[HSE06 hybrid DFT] dangling bond on an As atom bonded to three Ga, near the HfO2–GaAs(110) interface, 1.2 Å into the GaAs from interface 2, the lower (110) face of GaAs against HfO2, total charge 0, reaction: As• + H2O → As-OH + H (remark: one path at one site in one model; the released atom ends up bonded, not free; an end point may not be fully relaxed; the path dips below its start; not checked against measurements): energy of the initial state with respect to the neutral dangling bond plus free H2O = -0.35 eV